Calculated properties

Crystal & Case & Method & Remark & Result \\
\hline
the aqueous cleavage of the Sc-O bond of Sc(OH)F(H2O)-OSc(OH)2(H2O) (a cluster model of Sc2O3) by OH⁻ & 3 further explicit waters, etchant at 1 mol/L, hydrolysis & ωB97M-V/C-PCM//B3LYP-D4 & this method missed its lab check; includes the metal's uptake of water; the metal may hold too few waters; forms with a further bridge, which can be much lower, were left out & relative Gibbs free energy of the Sc–O cleavage TS at 25 °C (separated reactants = 0) -98.2 kJ mol⁻¹; Gibbs free energy change from the separated reactants to the product complex at 25 °C -111.2 kJ mol⁻¹ \\
Ti-O bond breaking by OH⁻(aq) in TiO₂ modeled as a TiF₃-OTi(OH)₃ cluster & extra explicit H2O: 3, etchant: 1 mol/L, reaction type: hydrolysis & ωB97M-V/SMD//B3LYP-D4 & this method missed its lab check; no saddle was found, so a constrained structure stands in for it; includes the metal's uptake of water; the metal may hold too few waters; forms with a further bridge, which can be much lower, were left out & relative Gibbs free energy of the Ti–O cleavage TS at 25 °C (separated reactants = 0) -64.6 kJ mol⁻¹ \\
the aqueous cleavage of the Al-O bond of Al(OH)2(H2O)-OSi(OH)3 (a cluster model of a silicate of Al) by water (helped by NH3) & 3 further explicit waters, etchant at 1 mol/L, hydrolysis & ωB97M-V/SMD//B3LYP-D4 & this method missed its lab check; includes the metal's uptake of water; the metal may hold too few waters; forms with a further bridge, which can be much lower, were left out & TS Gibbs energy relative to the separated reactants at 25 °C (Al-O breaks, H transfers) 29.6 kJ mol⁻¹ \\
the aqueous cleavage of the Ta-O bond of TaO(OH)2-OTaO(OH)2 (a cluster model of Ta2O5) by OH⁻ & no further explicit waters, etchant at 1 mol/L, hydrolysis & ωB97M-V/C-PCM//B3LYP-D4 & this method missed its lab check; in ωB97M-V/SMD it lies below a neighboring minimum, so is no barrier from that side; includes the metal's uptake of water; the metal may hold too few waters; with so few waters the separated reactants lie too high, so the etchant seems too reactive; forms with a further bridge, which can be much lower, were left out & relative Gibbs free energy of the Ta–O cleavage TS at 25 °C (separated reactants = 0) -98.6 kJ mol⁻¹ \\
the aqueous oxidation of the Ge-H bond of GeH3-H by H2O2 with F⁻ & 3 further explicit waters, etchant at 1 mol/L, its parts already together, one-step oxidation & ωB97M-V/C-PCM//B3LYP-D4 & this method missed its lab check; probably too high, as this functional overestimates saddles with a long O-O bond & GTS − G_reactants (separated reactants) for forming Ge-O and H-O, breaking Ge-H and O-O and transferring H, at 25 °C 176.4 kJ mol⁻¹ \\
H₂O₂-mediated oxidation of the silicon model compound Si(SiH₃)₃–H at the Si–H bond in aqueous solution & 1 mol/L etchant, direct one-step oxidation, no extra explicit H2O & DLPNO-CCSD(T)/CBS//B3LYP-D4 plus ωB97M-V/SMD solvation & this method missed its lab check; a closed shell was kept, though an open one is lower & GTS − G_reactants (separated reactants) for forming Si-O and H-O, breaking Si-H and O-O and transferring H, at 25 °C 136.0 kJ mol⁻¹ \\
NH₃-mediated In–O bond hydrolysis in In(OH)₂(H₂O)–OIn(OH)₂(H₂O) (In₂O₃ cluster model) in water & extra explicit H2O: 3, etchant: 1 mol/L, reaction type: hydrolysis & ωB97M-V/SMD//B3LYP-D4 & this method missed its lab check; in ωB97M-V/SMD it lies below a neighboring minimum, so is no barrier from that side; includes the metal's uptake of water; the metal may hold too few waters; forms with a further bridge, which can be much lower, were left out & relative Gibbs free energy of the In–O cleavage TS at 25 °C (separated reactants = 0) -18.7 kJ mol⁻¹ \\
H₂O₂/HF oxidation of the Ge-Ge bond in GeH(GeH₃)₂-GeH₃, a cluster model of germanium, in water & 3 additional explicit water molecules, 1 M preassociated etchant, single-step oxidation & ωB97M-V/C-PCM//B3LYP-D4 & this method missed its lab check; probably too high, as this functional overestimates saddles with a long O-O bond & GTS − G_reactants (separated reactants) for making 2 Ge-O bonds, breaking Ge-Ge and O-O and transferring H, at 25 °C 164.6 kJ mol⁻¹ \\
aqueous oxidation of the Si-H bond of Si-H at a corner of a ten-atom cage cut from silicon and capped with H, as on a (111) face (a cluster model of silicon) by H2SO5 & 3 additional explicit water molecules, 1 M preassociated etchant, single-step oxidation & ωB97M-V/SMD//B3LYP-D4 & this method missed its lab check; probably too high, as this functional overestimates saddles with a long O-O bond & GTS − G_reactants (separated reactants) for forming Si-O and H-O, breaking Si-H and O-O and transferring H, at 25 °C 136.8 kJ mol⁻¹ \\
Nb–N bond cleavage in NbO(OH)₂-NHNbO(OH)₂ (a cluster model of an oxidized niobium nitride surface) by OH⁻ in aqueous solution & extra explicit H2O: 3, etchant: 1 mol/L, reaction type: hydrolysis & LC-ωPBE-D3(BJ)/SMD//B3LYP-D4 & this method missed its lab check; includes the metal's uptake of water; the metal may hold too few waters; forms with a further bridge, which can be much lower, were left out & relative Gibbs free energy of the Nb–N cleavage TS at 25 °C (separated reactants = 0) -93.3 kJ mol⁻¹; Gibbs free energy change from the separated reactants to the product complex at 25 °C -162.5 kJ mol⁻¹ \\
the aqueous cleavage of the Ta-O bond of TaO(OH)2-OTaO(OH)2 (a cluster model of Ta2O5) by acid hydrolysis with H3O⁺ & 6 further explicit waters, etchant at 1 mol/L, hydrolysis & ωB97M-V/C-PCM//B3LYP-D4 & this method missed its lab check; includes the metal's uptake of water; the metal may hold too few waters; forms with a further bridge, which can be much lower, were left out & relative Gibbs free energy of the Ta–O cleavage TS at 25 °C (separated reactants = 0) -88.3 kJ mol⁻¹; Gibbs free energy change from the separated reactants to the product complex at 25 °C -133.8 kJ mol⁻¹ \\
aqueous-phase H₂SO₅ oxidation of the Si(SiH₃)(OH)₂-SiH₃ cluster model of Si at its Si-Si bond & 3 additional explicit water molecules, 1 M preassociated etchant, single-step oxidation & LC-ωPBE-D3(BJ)/SMD//B3LYP-D4 & this method missed its lab check & transition-state Gibbs free energy relative to separated reactants, formation of 2 Si-O bonds with Si-Si and O-O cleavage and 2 H transfers at 25 °C 102.7 kJ mol⁻¹ \\
wet-etch step in which aqueous F⁻ breaks the Si-Br bond of Si(SiH₃)₃-Br (a model cluster for silicon previously etched with a halogen) & no extra explicit waters, [etchant] = 1 mol/L, direct path with no adduct formed & ωB97M-V/C-PCM//B3LYP-D4 & this method missed its lab check; no saddle was found, so a constrained structure stands in for it; with so few waters the separated reactants lie too high, so the etchant seems too reactive & ΔG‡ relative to separated reactants (Si-F forming, Si-Br breaking, 25 °C) 20.0 kJ mol⁻¹ \\
H₂O₂/HF oxidation of the Ge-Ge bond in GeH₂(GeH₃)-GeH₃, a cluster model of germanium, in water & 3 additional explicit water molecules, 1 M preassociated etchant, single-step oxidation & ωB97M-V/C-PCM//B3LYP-D4 & this method missed its lab check; probably too high, as this functional overestimates saddles with a long O-O bond & transition-state Gibbs free energy relative to separated reactants, formation of 2 Ge-O bonds with Ge-Ge and O-O cleavage and 2 H transfers at 25 °C 168.1 kJ mol⁻¹ \\